First-principles data

* PdAl (P213, no. 198), (110) slab, outer planes as cut: AlPd/Al/Al/AlPd at depths of 0.0/0.7/1.1/1.7 Å: optB88-vdW//rev-vdW-DF2 (remark: not checked against measurements) work function 4.75 eV
* substitutional Cl on the O site in amorphous In-Zn-O (In:Zn = 5:1), O site originally coordinated by three In atoms at 2.04, 2.07 and 2.11 Å: DD-PBE0 (remark: a learned potential made the glass; not checked against measurements; one site in one model) reaction energy of filling the O vacancy (negative if favourable) (from ½Cl2, charge 0 when empty and +1 when filled, Fermi level at the conduction band minimum) -1.65 eV, reaction energy of filling the O vacancy (negative if favourable) (from ½Cl2, charge +2 when empty and +1 when filled, Fermi level at the conduction band minimum) -2.02 eV
* hydroxylated monoclinic HfO2(-111), with 2.3 terminal OH and 2.3 bridging OH per nm², reaction O-H* + Ru(EtCp)2 → O-Ru(EtCp)* + EtCpH (first ligand exchange), 1.31 nm² cell: r2SCAN+rVV10 (remark: this method missed its lab check on barriers; the reference surface relaxed to a lower form) activation barrier (from the adsorbed state) 1.98 eV, transition-state energy (relative to the separated reactants) 0.90 eV, reverse barrier (from the adsorbed products) 0.39 eV, overall barrier (largest rise from any state to a later one, desorption included) 2.99 eV
* polar dissociation of an isolated CHF2CF2CH2F molecule by electron impact to isomerized CHF2CF2CH2⁺ and F⁻, parent molecule: 1,1,2,2,3-pentafluoropropane: CCSD(T)//ωB97X-D3(BJ) (remark: not checked against measurements) thermochemical threshold energy at 0 K 9.32 eV
* gaseous Fe(C6H6)⁺, quartet, cation of: (benzene)iron: ωB97X-D3(BJ) (remark: a structure keeps a stray imaginary mode) zero-point energy 2.773 eV
* the gas-phase dissociation TeMe(SMe) → Te(SMe) + CH3: r2SCAN-D4//ωB97X-D3(BJ) (remark: not checked against measurements) bond dissociation energy at 0 K 1.89 eV
* amorphous Al2O3 with 7.2 F per nm², surface O atom (bonded to 2 Al, and to B of the adsorbate; 2.0 Å below the adsorbate-free surface's top heavy atom) beside intact adsorbed BF3, coverage 0.90 per nm²: r2SCAN ΔSCF on r2SCAN+rVV10 geometries (remark: its lab check passed, but had no case like this; one small patch, and a learned potential made the glass; the surface is metastable, as it has a lower form; a bond of the surface opens) core-level O 1s binding energy (from the vacuum level of the adsorbate-free surface, calibrated to one measured line) 538.52 eV, core-level O 1s binding-energy shift (relative to the substrate's own line) 0.80 eV, initial-state part of the O 1s shift (relative to the substrate's own line) 0.21 eV, final-state (screening) part of the O 1s shift (relative to the substrate's own line) 0.59 eV
* Al (Fm-3m), Ti-H pair (Ti on Al's site and interstitial H), 108-site supercell, 1.80 Å apart, sharing 3 host neighbours, H beside 3 Al: RPBE on rescaled r2SCAN geometries (remark: not checked against measurements; takes r2SCAN's k-mesh correction, which is too large for this functional) binding energy (positive if they attract) 0.219 eV
* gaseous RhCl2(OH), name: dichloro(hydroxo)rhodium: PBE0-D3(BJ)//ωB97X-D3(BJ) (remark: a ground state's spin is unsure) electronic energy of the triplet relative to the singlet 0.01 eV
* amorphous ternary oxide containing indium and zinc in a mole ratio of 1 to 5, Zn atom (bonded to 4 O; 3.63 Å from the defect) at interstitial H (charge -1; as a hydroxyl; nearest metals Zn at 2.4 Å, Zn at 2.5 Å, In at 2.6 Å, Zn at 2.7 Å and In at 2.9 Å): r2SCAN (remark: such values missed their lab check; a learned potential made the glass; it may ionize in a larger cell; metals trap two of the electrons, and in HSE06 such forms are almost never as stable as charge +1) quadrupole coupling C_Q of ⁶⁷Zn -19.3 MHz, field-gradient asymmetry η 0.79
* the gas-phase dissociative ionization e⁻ + MgH(OiPr) → Mg(OiPr) + H⁺ + 2 e⁻: PBE0-D3(BJ)//ωB97X-D3(BJ) (remark: not checked against measurements) thermochemical threshold energy at 0 K 16.40 eV
* stack of hcp ruthenium (0001) topped by bcc molybdenum (110), intermixed interface with ~50% of atoms randomly swapped between its two planes, lowest-energy of 3 small models, bottom crystal first, 15:14 matched surface cells, up to 1.4% strain, close-packed rows mutually rotated by 11°: PBEsol (remark: the same calculation in r2SCAN missed its lab check; the mixing is imposed, and needn't be stable) work of adhesion (between the lower Ru and the upper Mo, including the energy of unmixing) 5.15 J/m²